r²SCAN run on Ag3BiCd2O6 [C2/m], neutral cadmium monovacancy, Cd-rich (remark: ends as Ag on Cd's site beside a vacancy of Ag) finished: change in net magnetic moment = 0.0 μ_B